Calculated properties

hybrid DFT (HSE06) gives a vacancy on an O site in a stack of m-HfO₂(010) with TiN(001) electrodes on both sides (4.4 Å from the electrode's outer plane at interface 1, in the monoclinic HfO2, at a site bonded to 4 Hf, 9.4×10¹³ per cm²) (remark: one site in one model; not checked against measurements) a formation energy at the electrode's Fermi level (against O2 molecules) of 5.97 eV, a scavenging energy to move this site's O into the electrode (negative if favourable) (on an inner site of the electrode's N, which is pushed towards the interface or into it) of 6.34 eV, a scavenging energy to move this site's O into the electrode (negative if favourable) (in a vacancy of N that the electrode already has) of 1.96 eV and an energy to move this site's O to the nearer interface (negative if favourable) of 0.12 eV.